Formula & Functional & Remark & Result \\
\hline
Al0.875Ga0.125P/AlAs0.1875P0.8125 on Al0.4375Ga0.5625P(110) & HSE06+SOC & - & conduction band offset ΔEc (positive if lower in Al₀.₈₇₅Ga₀.₁₂₅P) -0.079 eV; valence band offset ΔEv (positive if lower in AlAs₀.₁₈₇₅P₀.₈₁₂₅) -0.111 eV; calculated bandgap of Al₀.₈₇₅Ga₀.₁₂₅P 2.218 eV; calculated bandgap of AlAs₀.₁₈₇₅P₀.₈₁₂₅ 2.028 eV \\
AgAlSe₂ (103) covered by AgInSe₂ (103) & r2SCAN+rVV10 & not checked against measurements & valence band offset ΔEv (positive if lower in AgAlSe₂) 0.29 eV; conduction band offset ΔEc (positive if lower in AgAlSe₂) -1.14 eV \\
Na₄OI₂ (001) covered by Ge (100) & r2SCAN+rVV10 with HSE06 band edges & - & valence band offset ΔEv (positive if lower in Na₄OI₂) 1.77 eV; conduction band offset ΔEc (positive if lower in Na₄OI₂) -1.29 eV \\
W3La on amorphous ZrO2 & r2SCAN with HSE06 band edges & a learned potential made the glass; doubtful & ΦBp 4.367 eV \\